Computed values

With ωB97X, we obtain for Mg2Hg4SSe5 in P3m1 a calculated direct gap Eg,dir of 4.473 eV.